crystal & space group & method & result \\
\hline
cubic ZrCu2Cd & No. 225 & rMS-RPBEl & DOS within ~0.2 eV of E_F 0.358 states/eV per atom; average Fermi velocity 5.630 10⁵ m/s \\
tetragonal MoNiAu2 & No. 99 & PET-OMat-S (machine-learned potential) & isotropic shear modulus μ (Hill approximation) 39.38 GPa; Hill Young's modulus E_H 109.5 GPa; C11 265.8 GPa; C12 115.2 GPa; C13 137.6 GPa; C33 189.0 GPa \\